DFT results

r²SCAN+D4 predicts that (S2Cl)(AsF6) (P1) has a theoretical band gap E$_g$ of 1.85 eV. hybrid DFT (HSE06) predicts that Ba$_2$LaNbO$_6$ (Fm-3m, cubic) has a theoretical band gap E$_g$ of 4.53 eV. hybrid DFT (HSE06) gives Tl$_2$HfSnSe$_4$ (C2/c, monoclinic) a theoretical band gap E$_g$ of 0.97 eV. r²SCANh gives LaTiN$_2$F (Imm2, orthorhombic) a theoretical band gap E$_g$ of 2.01 eV. hybrid DFT (HSE06) gives CsAsTeO$_6$ (P6$_3$22, hexagonal) a theoretical band gap E$_g$ of 4.77 eV. hybrid DFT (HSE06) gives Pd$_3$SeS$_3$Cl$_2$ (Cm, monoclinic) a theoretical band gap E$_g$ of 1.26 eV. DFT (PBE) gives CsGeSbS$_4$ (P2$_1$, monoclinic) a theoretical band gap E$_g$ of 2.09 eV. hybrid DFT (HSE06) predicts that Li$_2$ZnO$_2$ (I-4, tetragonal) has a theoretical band gap E$_g$ of 4.17 eV. hybrid DFT (HSE06) gives ZrSe$_2$S (P2$_1$/m, monoclinic) a theoretical band gap E$_g$ of 1.47 eV. r²SCAN0 gives calcite-type gallium borate a theoretical band gap E$_g$ of 7.82 eV. DD-r²SCANH with spin-orbit coupling predicts that strontium sulfate (Cmcm, orthorhombic) has a theoretical band gap E$_g$ of 10.28 eV. hybrid DFT (HSE06) gives rhodium vanadate (Pnc2, orthorhombic) a theoretical band gap E$_g$ of 1.30 eV.